DFT results

formula	space group	system	functional	remark	result
La5PtZn4	P4/mmm	(101) facet, film thickness 14.5 Å	HSE06 hybrid DFT	doubtful: it includes the strain energy of another functional's geometry	surface energy 0.89 J/m2
Ru2Si	-	(010)-oriented slab, ~8 Å thick, outermost Ru replaced by W	HSE06 hybrid DFT	-	calculated band gap 0.00 eV